Simulation summary

* clean (110) surface of molybdenum, one impact of a neutral 50 eV Ar atom, normal incidence, impact parameters 1.56 and 1.68 Å to two top-layer Mo atoms, slab at 0 K, depth measured from the topmost host atom, positive inward: r2SCAN molecular dynamics (remark: one trajectory, not a mean) distance from the projectile to the nearest atom at 0.8 fs 4.22 Å, distance from the projectile to the nearest atom at 5 fs 3.63 Å, distance from the projectile to the nearest atom at 9.2 fs 3.05 Å, distance from the projectile to the nearest atom at 13.4 fs 2.52 Å, distance from the projectile to the nearest atom at 17.7 fs 2.05 Å, distance from the projectile to the nearest atom at 22.4 fs 1.74 Å
* WSe2 monolayer, one impact of a neutral 5 eV H atom, normal incidence, on a line 0.51 Å from Se at the top and 1.48 Å from W 1.7 Å below the top, slab at 0 K, depth measured down from the highest host atom, negative above it: r2SCAN molecular dynamics (remark: one trajectory, not a mean) distance from the projectile to the nearest atom at 11.4 fs 1.88 Å, distance from the projectile to the nearest atom at 13.5 fs 1.81 Å, distance from the projectile to the nearest atom at 17.6 fs 1.80 Å, distance from the projectile to the nearest atom at 21.7 fs 2.54 Å, distance from the projectile to the nearest atom at 25.8 fs 2.94 Å, distance from the projectile to the nearest atom at 29.9 fs 3.23 Å
* clean (111) surface of copper, one impact of a neutral 50 eV Ar atom, 75° off-normal incidence, aimed along a line 1.68 Å from one top-layer Cu atom and 0.98 Å from another, substrate temperature 0 K, depths relative to the highest substrate atom, negative above it: r2SCAN molecular dynamics (remark: one trajectory, not a mean) distance from the projectile to the nearest atom at 0.8 fs 4.06 Å, distance from the projectile to the nearest atom at 5 fs 3.99 Å, distance from the projectile to the nearest atom at 9.2 fs 3.86 Å, distance from the projectile to the nearest atom at 13.4 fs 3.62 Å, distance from the projectile to the nearest atom at 17.6 fs 3.47 Å, distance from the projectile to the nearest atom at 21.8 fs 3.34 Å
* MoS2 monolayer, one impact of a neutral 50 eV Ar atom, 75° off-normal incidence, aimed along a line 1.18 Å from one top-layer S atom and 0.63 Å from another, substrate temperature 0 K, depths relative to the highest substrate atom, negative above it: r2SCAN molecular dynamics (remark: one trajectory, not a mean) distance from the projectile to the nearest atom at 122 fs 3.97 Å